DFT results

## dysprosium orthogallate (DyGaO3) (R3c)
MACE-MPA-0 (machine-learned potential) results
lowest optical phonon at the zone centre (negative if imaginary): 117.0 cm⁻¹

## In2PAs (P-4m2)
PET-OMat-S (machine-learned potential) results
volume: 28.0 Å³/atom

## NbW2CN2 (P-6m2), -1.2% [0001] uniaxial strain
PET-OMAD-S (machine-learned potential) results
volume: 10.3 Å³/atom

## MgAg2In (Fm-3m)
LDA results
density of states within about 0.2 eV of the Fermi level: 0.203 states/eV per atom
mean Fermi velocity: 14.37 10⁵ m/s